Simulation summary

## zinc-blende GaP (F-43m), Y migration by the vacancy mechanism, path: the lowest for long-range travel, on Ga's site, paired with a vacancy of Ga, charge -3
r²SCAN results
remark: not checked against measurements
lowest eigenvalue of the saddle-point elastic dipole tensor relative to the orientation-averaged ground state (positive for lattice expansion): -7.1 eV
intermediate principal value of the saddle-point elastic dipole tensor relative to the orientation-averaged ground state (positive = expansive): 3.0 eV
max. principal value of the migration dipole tensor, transition state minus orientational average of the ground state (> 0 for expansion): 5.0 eV

## initially clean Si(100)-p(2×2) (asymmetric dimers) with 8.5 Cl/nm² added, recoil ejection of Cl from the surface, outermost Cl atom with 1 Cl-Si bond to the surface, recoil along the outward surface normal, 1.18 nm² cell, 0 K
r²SCAN molecular dynamics results
remark: not checked against measurements
estimated kinetic energy of outward center-of-mass motion of escaped Cl<sub>3</sub>Si for a recoil of 5.229 eV: 0.34 eV
estimated kinetic energy of outward center-of-mass motion of escaped Cl<sub>3</sub>Si for a recoil of 6.067 eV: 0.48 eV
estimated kinetic energy of outward center-of-mass motion of escaped Cl<sub>3</sub>Si for a recoil of 6.401 eV: 0.41 eV

## incorporated water (one molecule, as H2O or two hydroxyls) in amorphous In-Ga-Zn-O with [In]:[Ga]:[Zn] = 1:1:4, averaged over sites neighbouring voids
HSE06 results
remark: a learned potential made the glass; not checked against measurements, and a related check on crystals missed
dissociation energy ΔE<sub>diss</sub> (intact molecule → two hydroxyls): -0.58 eV

## the aqueous equilibrium [VO(OH)3] + C4H6O6 ⇌ [VO(C4H4O6)(OH)(H2O)2], ligand, in any protonation state: L-tartrate
ωB97M-V/SMD//B3LYP-D4 with 12 explicit outer waters plus a DLPNO-CCSD(T) correction found without them results
remark: not checked against measurements, and ωB97M-V/SMD's mean absolute error on binding constants is 2.5 log units; a large T1 diagnostic
logarithm of the equilibrium constant (log_10 K) at 25 °C: 5.6

## the aqueous cleavage of the In-O bond of In(OH)2(H2O)-OIn(OH)2(H2O) (a cluster model of In2O3) by HF with H3O⁺, 3 further explicit waters, etchant at 1 mol/L, its parts already together, a path on which the metal first binds the new group
ωB97M-V/SMD//B3LYP-D4 results
remark: this method missed its lab check; a structure keeps a stray imaginary mode; includes the metal's uptake of water; the metal may hold too few waters; forms with a further bridge, which can be much lower, were left out
ΔE<sub>elec</sub>(separated reactants → IM1, bond unbroken, new metal-bound group other than H2O): -231.0 kJ/mol

## elementary step Ir(CF<sub>3</sub>C(O)CC(CF<sub>3</sub>)O)(CO)<sub>2</sub>* → Ir(CO)<sub>2</sub>* + CF<sub>3</sub>C(O)CC(CF<sub>3</sub>)O* over the Ir(100) slab
optB88-vdW//rev-vdW-DF2 results
remark: this method puts whole depositions too far uphill
reaction energy for separately adsorbed reactants and products: -0.40 eV

## cubic cobalt aluminide (Pm-3m), under [110] uniaxial tensile stress
RPBE results
remark: past the first instability in r2SCAN
true stress σ at a tensile strain of 12.5%: 25.7 GPa
true stress σ at a tensile strain of 15%: 28.3 GPa
true stress σ at a tensile strain of 17.5%: 30.2 GPa
true stress σ at a tensile strain of 20%: 31.5 GPa
true stress σ at a tensile strain of 22.5%: 32.3 GPa
true stress σ at a tensile strain of 25%: 32.6 GPa

## In-Ga-Zn oxide (amorphous, 2:1:1 metal atomic ratio), O atom (bonded to 3 In and 1 Ga; 3.90 Å from the defect) at interstitial H (charge -1; as a hydroxyl; nearest metals Ga at 2.4 Å, In at 2.5 Å, Ga at 2.7 Å, Zn at 2.7 Å and In at 2.7 Å)
HSE06 on r²SCAN geometries results
remark: such values missed their lab check; a learned potential made the glass; metals trap two of the electrons, and in HSE06 such forms are almost never as stable as charge +1; includes a lasting rearrangement of the glass
C_Q (e²qQ/h) of ¹⁷O: 1.54 MHz

## AlH* dissociation to Al* and H* on the Ni(111) surface
optB88-vdW//rev-vdW-DF2 results
remark: the same calculation in rev-vdW-DF2 missed its lab check; the saddle is mainly another motion than the bond's breaking
reaction barrier measured from the adsorbed reactant: 0.74 eV

## gas-phase complex formed between MoF<sub>5</sub> and CH<sub>3</sub>CH(CH<sub>3</sub>)OH before protolysis releases HF and leaves Mo(CH<sub>3</sub>CH(CH<sub>3</sub>)O)F<sub>4</sub>, spin doublet
r²SCAN-D4//ωB97X-D3(BJ) results
remark: not checked against measurements
ΔH(298 K) relative to separated reactants: -108.3 kJ/mol

## In-Ga-Zn oxide (amorphous, 1:4:1 metal atomic ratio), nearest metal to an H on metal at an O vacancy holding two H (charge 0)
r²SCAN results
remark: such values missed their lab check; a learned potential made the glass; some sites include a lasting rearrangement of the glass
⁷¹Ga nuclear quadrupole coupling constant C_Q (mean absolute value, 11 sites with Ga in that position): 22.9 MHz
lower end of the range of unsigned ⁷¹Ga quadrupole couplings C_Q at 11 such gallium sites: 16.8 MHz
greatest absolute value of e²qQ/h (C_Q) for ⁷¹Ga among 11 such sites occupied by gallium: 28.6 MHz
1σ width of the distribution of ⁷¹Ga quadrupolar coupling magnitudes C_Q over 11 sites where that atom is gallium: 4.3 MHz

## gas-phase reaction GeCl<sub>4</sub> + CH<sub>3</sub>CH<sub>2</sub>OH → GeCl<sub>3</sub>OCH<sub>2</sub>CH<sub>3</sub> + HCl
PBE0-D3(BJ)//ωB97X-D3(BJ) results
298 K reaction enthalpy: 18.9 kJ/mol

## a-In-Zn-O (cation ratio In:Zn = 1:2), O atom (bonded to 1 In and 3 Zn at 1.97 to 2.19 Å), pristine, quenched model 3
r²SCAN results
remark: such values missed their lab check; a learned potential made the glass
C_Q (e²qQ/h) of ¹⁷O: -2.19 MHz
asymmetry parameter η of the electric field gradient tensor: 0.65

## SiMe3Cl adsorbed on bare rutile GeO2(110), coverage 0.93 per nm², reacted: split into SiC3H9 (on O) and Cl (on Ge), 1 Si-Cl bond opened
HSE06-D3//r²SCAN+rVV10 results
remark: not checked against measurements; depends on the slab's thickness; other products may be lower
ΔE<sub>ads</sub>, reactive, from the gas phase (exothermic < 0): -2.03 eV

## Cl at the Σ9 (114)[1-10] symmetric tilt grain boundary in fcc Rh, substituting for Rh, 0.82 solute atoms per nm²
r²SCAN + Landauer transport results
remark: this method missed its lab check on pure metals' clean boundaries; may not be converged
solute-induced increase in specific grain boundary resistance: 0.058 fΩ m²
areal resistance: 0.468 fΩ m²
mean electron reflection probability: 52.6 %
area-normalised Landauer conductance, G/A: 1.125 ×10¹⁵ S/m²

## In-Ga-Zn oxide (amorphous, 1:1:2 metal atomic ratio), O atom (bonded to 2 In and 1 Ga; 3.97 Å from the defect) at interstitial H (charge +1; as a hydroxyl; nearest metals Zn at 2.3 Å, Zn at 2.4 Å, Ga at 2.8 Å, Zn at 3.1 Å and Ga at 3.2 Å)
LAK on r²SCAN geometries results
remark: such values missed their lab check; a learned potential made the glass
C_Q (e²qQ/h) of ¹⁷O: 4.69 MHz